{"formula": "In2AsSe", "sg": "#123", "xc": "r²SCAN", "formation energy per atom [eV/atom]": -0.41}
{"formula": "Fr2PaF6", "sg": "P-3m1", "xc": "r²SCAN", "formation energy per atom [eV/atom]": -3.65}
{"formula": "ZrZn2", "sg": "#191", "xc": "r²SCAN", "formation energy per atom [eV/atom]": -0.35, "measured": "ZrZn2 (Fd-3m): formation enthalpy = -0.512 eV/atom (298 K)"}
{"formula": "NbOCl2", "sg": "#5", "xc": "r2SCAN+rVV10", "formation energy per atom [eV/atom]": -2.13, "measured": "formation enthalpy = -185.1 kcal/mol, or -2.007 eV/atom (298 K)"}
{"formula": "V4O3F9", "sg": "#1", "xc": "r2SCAN+U", "formation energy per atom [eV/atom]": -2.96}
{"formula": "Ni2Zn3Si", "sg": "#227", "xc": "r²SCAN", "formation energy per atom [eV/atom]": -0.33}
{"formula": "C19H20O4", "sg": "P1", "xc": "r2SCAN+rVV10", "formation energy per atom [eV/atom]": -0.22}
{"formula": "V6Fe5Ru", "sg": "#71", "xc": "r²SCAN", "formation energy per atom [eV/atom]": -0.09}
{"formula": "Sr2In3Ga", "sg": "#8", "xc": "r²SCAN", "formation energy per atom [eV/atom]": -0.57}
{"formula": "MgMn3Ru3P4", "sg": "#187", "xc": "r²SCAN", "formation energy per atom [eV/atom]": -0.68}
{"formula": "Na3Pb2USe6", "sg": "C2/m", "xc": "r2SCAN+rVV10", "formation energy per atom [eV/atom]": -1.19}
{"formula": "GdInCl6", "sg": "C2", "xc": "r2SCAN+rVV10", "formation energy per atom [eV/atom]": -2.03}
{"formula": "HfCu4ZnAl2", "sg": "#166", "xc": "r²SCAN", "formation energy per atom [eV/atom]": -0.23}
{"formula": "La2RhPd", "sg": "#11", "xc": "r²SCAN", "formation energy per atom [eV/atom]": -0.83}
{"formula": "CaBiTiO5", "sg": "#14", "xc": "r²SCAN", "formation energy per atom [eV/atom]": -2.43}
{"formula": "Bi6UO12", "sg": "#148", "xc": "r²SCAN", "formation energy per atom [eV/atom]": -1.74}